DFT results

- SiO$_{2}$(101) surface in the α-cristobalite phase with a silanol number of 4.9 OH/nm² (single silanols), etch step (*O)SiF2(CH3) + HF(g) → *OH + SiF3(CH3)(g) (HF breaking the last Si-O back bond), 1.63 nm² cell: transition-state theory on RPBE//r2SCAN+rVV10 (remark: r2SCAN+rVV10 missed its lab check on barriers) log₁₀[r(1 Torr, 25 °C)/s⁻¹] for reaction from the gas phase (r per free site) -14.8, log₁₀[r(1 Torr, 250 °C)/s⁻¹] for reaction from the gas phase (r per free site) -7.6, log₁₀[r(1 Torr, 600 °C)/s⁻¹] for reaction from the gas phase (r per free site) -3.7, log10(k/s⁻¹) for barrier crossing from the adsorbed state at 25 °C -8.9, log10(k/s⁻¹) for barrier crossing from the adsorbed state at 250 °C 0.0
- bare Ge(111), with adatoms and rest atoms (2×2), etch step PF3(g) → F (on 1 Ge) + PF2 (on 1 Ge) (PF3 breaking its P-F bond), 1.66 nm² cell: transition-state theory on HSE06-D3(BJ)//r2SCAN+rVV10 (remark: not checked against measurements; a lower path may exist) log₁₀[r(1 Torr, 25 °C)/s⁻¹] for reaction from the gas phase (r per free site) -12.4, log₁₀[r(1 Torr, 250 °C)/s⁻¹] for reaction from the gas phase (r per free site) -6.6, log₁₀[r(1 Torr, 600 °C)/s⁻¹] for reaction from the gas phase (r per free site) -3.4, log10(k/s⁻¹) for barrier crossing from the adsorbed state at 25 °C -7.8, log10(k/s⁻¹) for barrier crossing from the adsorbed state at 250 °C 0.3, log10(k/s⁻¹) for barrier crossing from the adsorbed state at 600 °C 4.7